compound & symmetry & theory & Φ [eV] \\
\hline
Ti3Sc2RbN6 & P-3m1, No. 164 & r²SCAN, for its lowest face & 2.46 \\